{"formula": "CoNiIn₆", "sg": "No. 31", "xc": "LDA", "remark": "doubtful: it includes the strain energy of another functional's geometry", "E_mix (ref. CoIn₃ and NiIn₃, both P42/mnm) [meV per atom]": 1.049}
{"formula": "ordered Cs₀.₅K₀.₅NaTe₀.₂₅Se₀.₇₅", "sg": "No. 6", "xc": "MACE-MPA-0 (machine-learned potential)", "V/N [Å3/atom]": 33.8}